* methylated amorphous SiO2 with 2.8 Si-CH3/nm² and 1.4 OH/nm² (model of SiOCH), bis(cyclopentadienyl)ruthenium adsorbed on a full inhibitor layer of bis(dimethylamino)dimethylsilane (bound by SiMe2(NMe2)2 + H* → SiC4H12N* + C2H7N; 0.7 per nm²), slab cell with a surface area of 1.45 nm²: HSE06-D3(BJ)//r2SCAN+rVV10 (remark: not checked against measurements; one patch of a glass that a learned potential made; the slab may have a lower form) molecular adsorption energy, E(surface + molecule) − E(surface) − E(molecule) -0.71 eV
* a-Si3N4 surface bearing 4.3 NH2 groups and 4.3 NH groups per nm², bis(acetylacetonato)dioxomolybdenum adsorbed on a full inhibitor layer of acetylacetone (enol) (bound by Hacac + NH2* → C5H7O2* + NH3; 3.4 per nm²), slab cell with a surface area of 1.16 nm²: optB88-vdW//r2SCAN+rVV10 (remark: not checked against measurements; crowded by its periodic images; one patch of a glass that a learned potential made; the slab has a lower form) molecular adsorption energy, E(surface + molecule) − E(surface) − E(molecule) -1.33 eV
* bare Ru(0001) surface, tricarbonyl(1,3-cyclohexadiene)ruthenium adsorbed on a full inhibitor layer of aniline (bound by aniline → C6H6N* + ½ H2; 1.9 per nm²), slab cell with a surface area of 1.57 nm²: r2SCAN+rVV10 (remark: not checked against measurements) molecular adsorption energy, E(surface + molecule) − E(surface) − E(molecule) -0.92 eV
* amorphous Al2O3 with 7.2 OH per nm², GeH4 adsorbed, 1.11 nm² cell: HSE06-D3(BJ)//r2SCAN+rVV10 (remark: not checked against measurements; includes a surface proton's move; one patch of a glass that a learned potential made; the slab has a lower form) molecular adsorption energy, E(surface + molecule) − E(surface) − E(molecule) -0.51 eV
* clean TiN(100) surface, RuO4 adsorbed on a full inhibitor layer of 3-hexyne (bound by hexyne → C6H9* + ½ H2; 2.8 per nm²), slab cell with a surface area of 1.78 nm²: rev-vdW-DF2//r2SCAN+rVV10 (remark: not checked against measurements; its electronic state is in doubt) molecular adsorption energy, E(surface + molecule) − E(surface) − E(molecule) -3.70 eV
* bare Mo(110) surface, p-toluidine adsorbed, slab cell with a surface area of 1.12 nm²: RPBE//r2SCAN+rVV10 (remark: not checked against measurements) molecular adsorption energy, E(surface + molecule) − E(surface) − E(molecule) -1.17 eV
* a-HfO2 (6.7 OH/nm²), PH3 adsorbed, slab cell with a surface area of 1.19 nm²: rev-vdW-DF2//r2SCAN+rVV10 (remark: not checked against measurements; one patch of a glass that a learned potential made) molecular adsorption energy, E(surface + molecule) − E(surface) − E(molecule) -0.50 eV
* bare W(110), (cyclopentadienyl)tris(dimethylamido)hafnium adsorbed on a full inhibitor layer of butanoic acid (bound by nPrCOOH → C4H7O* + O* + ½ H2; 4.0 per nm²), less one molecule per cell,, 1.48 nm² cell: r2SCAN+rVV10 (remark: not checked against measurements) molecular adsorption energy, E(surface + molecule) − E(surface) − E(molecule) -1.78 eV
* bare Cu(111) surface, HfCl4 adsorbed on a full inhibitor layer of trichloro(propyl)silane (bound by Si(nPr)Cl3 → SiC3H7Cl2* + Cl*; 2.0 per nm²), less one molecule per cell,, slab cell with a surface area of 1.48 nm²: optB88-vdW//r2SCAN+rVV10 (remark: not checked against measurements) molecular adsorption energy, E(surface + molecule) − E(surface) − E(molecule) -1.25 eV
* a-Ta2O5 (4.7 OH/nm²), MoCl5 adsorbed on a full inhibitor layer of bis(dimethylamino)dimethylsilane (bound by SiMe2(NMe2)2 + H* → SiC4H12N* + C2H7N; 3.1 per nm²), less one molecule per cell,, slab cell with a surface area of 1.27 nm²: rev-vdW-DF2//r2SCAN+rVV10 (remark: not checked against measurements; one patch of a glass that a learned potential made; the adsorbed precursor is ionized, so this holds only at about one per cell; the slab has a lower form) molecular adsorption energy, E(surface + molecule) − E(surface) − E(molecule) -0.85 eV